First-principles data

We ran r2SCAN meta-GGA on a (010) slab of GaAlNSb (Cc) (11.2 Å film) and found that its electron affinity χ is 3.8 eV.

When InGa2Te3 (C2/m) is calculated with HSE06+D3, the computed lowest direct bandgap is 1.655 eV.

We ran N12 on a (010) slab of TlCdBr3 (Pnma) (8.2 Å film) (remark: doubtful: a label or description may not fit the structure that was computed) and found that its computed VBM–CBM gap is 3.6 eV.

When Nb_Rh^{0} (site 4 of 4) in ScNb2Rh9 (P4/mmm) (48-atom cell, from the pure elements) is calculated with PET-OMat-S (machine-learned potential), the formation enthalpy is 0.6 eV.